{"compound": "ordered MgS0.5Te0.5", "space_group": "No. 160", "system": "(11-20)-oriented surface, 6.4 Å film", "method": "DFT-r2SCAN", "specific surface energy [J/m2]": 0.44}
{"compound": "CoGa2", "space_group": "No. 70", "system": "(010)-oriented surface, 4.3 Å film", "method": "AM05", "vacuum work function [eV]": 4.28}
{"compound": "Zn4SSe3", "space_group": "I-42m", "system": "neutral Se vacancy (site 2 of 2), 32-atom cell, from the pure elements", "method": "LAK", "remark": "doubtful: it includes the strain energy of another functional's geometry", "defect formation enthalpy ΔH_f [eV]": 3.52}
{"compound": "Sn2HgBi2", "space_group": "No. 127", "system": "(100)-oriented surface, 12.9 Å film", "method": "HISS+SOC", "remark": "doubtful", "vacuum work function [eV]": 4.11}
{"compound": "Hf5ZrRu6", "space_group": "No. 65", "system": "neutral Zr_{Hf} (site 3 of 3), 36-atom cell, from the pure elements", "method": "BEEF-vdW", "remark": "doubtful: it includes the strain energy of another functional's geometry", "defect formation enthalpy ΔH_f [eV]": 0.31}
{"compound": "RhPt2", "system": "(001) film, about 12 Å thick", "method": "DFT (LDA)", "DOS within ~0.2 eV of E_F [states/eV per atom]": 1.930}
{"compound": "Y2NiF8", "space_group": "No. 12", "method": "r²SCAN+rVV10", "max. atomic spin moment m_s [Bohr magnetons]": 1.757}
{"compound": "ordered CsCuS0.5Se0.5", "space_group": "No. 38", "system": "(010)-oriented surface, 5.4 Å film", "method": "DFT-HSE06", "VBM depth below vacuum [eV]": 2.95}
{"compound": "AuAgSn2", "space_group": "P21/m", "method": "PET-OMat-S (machine-learned potential)", "remark": "without LO-TO splitting", "highest Γ-point phonon frequency [1/cm]": 124}
{"compound": "Zr2TiGe2", "space_group": "No. 127", "system": "(101)-oriented surface, 11.6 Å film", "method": "DFT (LDA)", "calculated VBM–CBM gap [eV]": 0.00}
{"compound": "Zr3Ni", "space_group": "Cmcm", "system": "(100) surface, 8.0 Å film", "method": "DFT (LDA)", "DOS within ~0.2 eV of E_F [states/eV per atom]": 1.190}
{"compound": "Mn3Fe2Co", "system": "thin (010)-oriented layer, about 8 Å thick (on the ordered crystal's own axes), with Cr for the outermost Mn", "method": "DFT-PBEsol", "remark": "doubtful", "vacuum work function [eV]": 4.97}
{"compound": "Y2Al3Si2", "space_group": "C2/m", "system": "(100) surface, 19.8 Å film", "method": "DFT (LDA)", "calculated VBM–CBM gap [eV]": 0.00}
{"compound": "Ti3NiS6", "space_group": "No. 148", "system": "(11-20)-oriented surface, 11.5 Å film", "method": "vdW-DF2", "DOS within ~0.2 eV of E_F [states/eV per atom]": 0.419}
{"compound": "Cu2WO4", "space_group": "No. 2", "method": "vdW-DF", "remark": "doubtful: it includes the strain energy of another functional's geometry", "formation energy per atom [eV/atom]": -1.50}
{"compound": "Zr2VSe6", "system": "Br_{Se} in a sheet, 1 in 24", "method": "DFT-r2SCAN", "vacuum work function [eV]": 5.71}
{"compound": "La2Te5", "space_group": "Cmcm", "system": "neutral La interstitial, 28-atom cell, La-rich", "method": "r²SCAN+D3(BJ)", "remark": "doubtful: the cell, or its vacuum, may be too small for this result", "defect formation enthalpy ΔH_f [eV]": 1.69}
{"compound": "Co2Al2Si", "space_group": "No. 164", "system": "In_{Al}, 1 in 12", "method": "DFT (LDA)", "DOS within ~0.4 eV of E_F [states/eV per atom]": 0.588}
{"compound": "Ag5Se", "space_group": "No. 189", "system": "neutral v_{Se}, 36-atom cell, Ag-rich", "method": "MACE-MPA-0 (machine-learned potential)", "defect formation enthalpy ΔH_f [eV]": 0.77}
{"compound": "Ir3Co4", "space_group": "No. 2", "method": "MACE-MPA-0 (machine-learned potential)", "formation energy per atom [eV/atom]": 0.05}
{"compound": "A15 Mo3Al", "space_group": "Pm-3n", "system": "Bi substituting for Mo, 4.17% Bi", "method": "OFR2", "DOS within ~0.4 eV of E_F [states/eV per atom]": 0.550}
{"compound": "LiMgCl2Br", "space_group": "P21/m", "system": "(010) surface, 11.3 Å film", "method": "DFT-HSE06", "calculated minimum direct energy gap [eV]": 5.944}
{"compound": "Ba3In2Ge2", "space_group": "No. 71", "method": "PET-MAD-S 1.6 (machine-learned potential)", "remark": "without LO-TO splitting", "highest Γ-point phonon frequency [1/cm]": 180}
{"compound": "BeCN2", "space_group": "No. 119", "system": "(100)-oriented surface, 14.8 Å film", "method": "DFT-PBEsol", "calculated minimum direct energy gap [eV]": 3.970}
{"compound": "PdGeSe4", "space_group": "P2/m", "system": "sheet, 2 layers", "method": "r²SCAN+D3(BJ)", "cleavage energy [J/m2]": 0.35}
{"compound": "MgHgO2", "space_group": "C2/c", "method": "DFT-PBEsol", "bulk modulus B_0 [GPa]": 99}
{"compound": "ScBi4SbTe9", "space_group": "Cm", "system": "Ge substituting for Bi (site 3 of 4), 1 in 12", "method": "r²SCAN+D3(BJ)", "cell length a [Å]": 20.90, "lattice parameter b [Å]": 4.292, "length of lattice vector c [Å]": 14.40, "average distance from the impurity site to the 6 nearest atoms [Å]": 3.053, "change in average atomic volume [%]": -1.602}
{"compound": "LaYCu2Si2", "space_group": "P-3m1", "system": "(11-20) surface, 8.3 Å film", "method": "HSE12s+SOC", "calculated VBM–CBM gap [eV]": 0.00}
{"compound": "Sr3Mg4Au4", "space_group": "Immm", "system": "neutral Sr vacancy (14-fold site), 33-atom cell, from the pure elements", "method": "DFT-PBEsol", "defect formation enthalpy ΔH_f [eV]": 2.91}
{"compound": "Sc6SiSe5", "system": "(010) film, about 12 Å thick ({110} on the underlying cubic axes), with Y for the outermost Sc", "method": "DFT-HSE06", "vacuum work function [eV]": 2.56}
{"compound": "Sr3PdCu", "space_group": "No. 11", "system": "(010)-oriented surface, 8.3 Å film", "method": "DFT-HSE06", "DOS within ~0.2 eV of E_F [states/eV per atom]": 0.471}
{"compound": "In3Se2S2", "space_group": "No. 160", "system": "neutral v_{In} (site 2 of 4), 28-atom cell", "method": "DFT-HSE06", "DOS within ~0.4 eV of E_F [states/eV per atom]": 0.130}